Computed values

Compound & System & Method & Remark & E$_t$ − E$_v$ (+2/0), 4H-SiC [eV] \\
\hline
model 3 of an O vacancy near the interface of SiO$_2$ on polar 4H-SiC faces & d = 1.1 Å into a-SiO$_2$ from interface 1, 4H-SiC(0001) Si face / a-SiO$_2$, 2 Si nearest neighbors & r²SCAN & one site in one model; the same calculation in HSE06 missed its lab check & 0.22 \\